Computed values

At the HSE06 level, a Si atom (bonded to 3 Si at 2.33 to 2.35 Å; 0.0 Å from the defect's centre; 1.1 Å into the Si from the interface) at a Si dangling bond (backed by three Si, a model of the Pb1 centre) (charge 0; spin moment 1 μB; 1.1 Å into the Si from the interface) in a stack of SiO2 on Si(001) under 1.5% biaxial tension (remark: one small model of the interface) shows an IAO partial charge on Si in the ground state of -0.12 e.